Simulation summary

When RbLiMgSe2 (space group I-4m2) is calculated with PBEsol, the ρ is 3.567 g/cm3, the average nearest-neighbour interatomic distance is 2.795 angstrom, the lattice parameter a is 4.267 angstrom, the length of lattice vector c is 14.04 angstrom and the mean bond length between the Mg site and its 4 nearest neighbours is 2.580 angstrom.